hexagonal Laves phase Co3Mn2Ge (P63/mmc) by GGA-PBEsol → polycrystalline shear wave velocity 2.606 km s⁻¹, Debye temperature from elastic wave velocities 382.0 K
Sc5RuPd4 (P4/mmm) by MS0 → E_form -0.94 eV atom⁻¹